DFT results

monoclinic CaTiF5 (C2/c) was studied in r2SCAN+U, where its shear modulus G equals 31 GPa and its Young modulus equals 82 GPa.
Within r2SCAN+rVV10, ZnAlAsSe (Pmn21) is found to have a shear modulus G of 37 GPa and a Young modulus of 94 GPa.
monoclinic LaAgZnAs2 (P2/m) was studied in r2SCAN+rVV10, where its shear modulus G equals 28 GPa and its Young modulus equals 76 GPa.
tetragonal Ta5W3 (P4/mmm) was studied in r2SCAN meta-GGA, where its shear modulus G equals 65 GPa and its Young modulus equals 179 GPa.
monoclinic CaCuV2O7 (P21/c) was studied in r2SCAN+U, where its shear modulus G equals 22 GPa and its Young modulus equals 53 GPa.
Within r2SCAN+rVV10, hexagonal AcHgTl (P63mc) is found to have a shear modulus G of 30 GPa and a Young modulus of 76 GPa.
orthorhombic Hf2B3 (Cmcm) was studied in r2SCAN meta-GGA, where its shear modulus G equals 214 GPa and its Young modulus equals 490 GPa.
Within r2SCAN+U, monoclinic GdCu2O4 (C2/c) is found to have a shear modulus G of 67 GPa and a Young modulus of 178 GPa.
Within r2SCAN+rVV10, tetragonal ZnGaAlS4 (I-4) is found to have a shear modulus G of 32 GPa and a Young modulus of 80 GPa.
monoclinic Ca5Al2 (P21/m) was studied in r2SCAN meta-GGA, where its shear modulus G equals 18 GPa and its Young modulus equals 44 GPa.
Within r2SCAN meta-GGA, tetragonal PtPb2 (I4/mcm) is found to have a shear modulus G of 16 GPa and a Young modulus of 45 GPa.
Within r2SCAN meta-GGA, rhombohedral ThHfN2 (R-3m) is found to have a shear modulus G of 144 GPa and a Young modulus of 354 GPa.